Simulation summary

Formula & Symmetry & System & Functional & Remark & Result \\
\hline
ZrNbN$_{2}$ & No. 174 & - & PBEsol & doubtful & density of states within about 0.4 eV of the Fermi level 0.441 states/eV per atom \\
Fe$_{3}$CoB$_{4}$ & No. 6 & +3% uniaxial strain along [010], other dimensions held & PBE & - & mean distance to the nearest neighbour 1.976 Å; shortest distance from Co to its first shell of neighbours 2.101 Å; longest distance from Co to its first shell of neighbours 2.162 Å \\
Fe3GaO6 & R3 & - & PBEsol & doubtful: it includes the strain energy of another functional's geometry & energy of formation -1.5 eV per atom \\
Li$_{2}$SrHfGe$_{2}$ & No. 189 & -2.4% uniaxial strain along [11-20] & PBE & - & mean transverse strain 0.484 % \\
ZrTiSn$_{2}$Te$_{8}$ & No. 10 & +1.6% biaxial strain in the (100) plane & LDA & - & calculated band gap 0.0 eV \\
AlIn$_{3}$O$_{6}$ & No. 146 & - & rSCAN & doubtful: it includes the strain energy of another functional's geometry & energy of formation -2.2 eV per atom \\
Ag2PdSn & Pm & -2% uniaxial strain along [001] & PBEsol & - & lattice constant a 5.176 Å; lattice constant b 4.667 Å; lattice constant c 5.665 Å; density 10.70 g/cm³; mean distance to the nearest neighbour 2.805 Å; shortest distance from Sn to its first shell of neighbours 2.770 Å \\
CoPtGeSi & Pmn21 & - & PBEsol & - & volume 14 Å³ per atom \\
La8N4S3Se3 & Pm & -1.5% biaxial strain in the (001) plane & PBEsol & - & calculated band gap 0.9 eV \\
rock-salt NbC & No. 225 & +0.8% biaxial strain in the (001) plane & PBE+SOC & - & density of states within about 0.2 eV of the Fermi level 0.375 states/eV per atom; mean Fermi velocity 7.880 10⁵ m/s \\
WBiI & No. 187 & - & PET-OMat-S (machine-learned potential) & doubtful: it includes the strain energy of another functional's geometry & energy of formation 0.7 eV per atom \\
NbSe$_{2}$ & - & two-dimensional structure, +2.4% biaxial strain in its plane & PBEsol & - & density of states within about 0.2 eV of the Fermi level 0.957 states/eV per atom; energy relative to the unstrained cell 15.35 meV/atom; mean in-plane stress, positive in tension 2.789 N/m \\
CaNi$_{2}$Ge$_{2}$ & No. 139 & - & PBE & - & volume 17 Å³ per atom \\
TaW$_{6}$ & No. 69 & +2% biaxial strain in the (010) plane, other dimensions held & PBEsol & - & density of states within about 0.2 eV of the Fermi level 0.402 states/eV per atom \\
TlGaSe$_{2}$ & No. 140 & - & GW (G0W0 from PBE) & - & calculated smallest direct gap 1.162 eV \\
cubic perovskite BaMoO3 & Pm-3m & -1% biaxial strain in the (110) plane & PBEsol & - & volume 13 Å³ per atom \\
MnPS3 & C2/m & +3.6% shear strain between [010] and [100] & LDA & - & net moment 0.0 μB per atom \\
WCrS2Se2 & P3m1 & -3% biaxial strain in the (0001) plane & r²SCAN & - & calculated band gap 0.5 eV \\
caesium hexachlororuthenate(IV) & Fm-3m, no. 225 & uniaxial [001] strain of +1.5%, laterally clamped & PBE & - & largest spin moment on one atom 1.346 μB \\
TiTa$_{2}$NbSi$_{8}$ & No. 25 & - & PBE & - & density of states within about 0.4 eV of the Fermi level 0.427 states/eV per atom \\
Ba$_{2}$Sn$_{2}$O$_{5}$S & No. 47 & - & MACE-MPA-0 (machine-learned potential) & - & energy of formation -1.9 eV per atom \\
IrCo & No. 166 & -1% biaxial strain in the (0001) plane & PBEsol & - & lattice constant a 2.609 Å; lattice constant c 12.48 Å; density 17.02 g/cm³; mean distance to the nearest neighbour 2.568 Å; shortest distance from Ir to its first shell of neighbours 2.568 Å; longest distance from Ir to its first shell of neighbours 2.609 Å \\
cubic BaPbO$_{3}$ & No. 221 & - & PBE & - & energy of formation -1.6 eV per atom \\
MgZnO2 & Cm & Cm order with 56% unlike pairs & LDA & doubtful: it includes the strain energy of another functional's geometry & energy of formation -2.3 eV per atom \\
CdZnO2 & P-4m2 & +0.75% uniaxial strain along [100] & LDA & - & volume 13 Å³ per atom \\
AgNiAsCl & No. 160 & +1.6% biaxial strain in the (0001) plane & LDA & - & density of states within about 0.2 eV of the Fermi level 0.639 states/eV per atom; mean Fermi velocity 3.188 10⁵ m/s \\
Zr$_{4}$Nb$_{2}$CN$_{5}$ & No. 164 & - & LDA & - & density of states within about 0.4 eV of the Fermi level 0.283 states/eV per atom \\
Ti$_{4}$Nb$_{2}$C$_{3}$N$_{3}$ & No. 6 & +1.6% biaxial strain in the (001) plane & SevenNet-l3i5 (machine-learned potential) & - & energy relative to the unstrained cell 7.653 meV/atom; mean in-plane stress, positive in tension 7.242 GPa \\
LiAgO & No. 139 & started as I-4m2 & LDA & doubtful: it includes the strain energy of another functional's geometry & energy of formation -1.2 eV per atom \\
HgZnSe2 & R3m & - & AM05 & - & lowest optical phonon at the zone centre (negative if imaginary) 19.99 cm⁻¹ \\
InGa$_{3}$As$_{4}$ & No. 8 & Cm order with 46% unlike pairs & SevenNet-0+D3(BJ) (machine-learned potential) & - & energy relative to the Cm order with 42% unlike pairs -2.917 meV/atom \\
TaMo & No. 65 & - & PBE & - & density 13.60 g/cm³; mean distance to the nearest neighbour 2.762 Å; lattice constant a 3.233 Å; lattice constant b 4.670 Å; lattice constant c 4.480 Å; mean distance from the Ta site to its 14 nearest neighbours 2.987 Å \\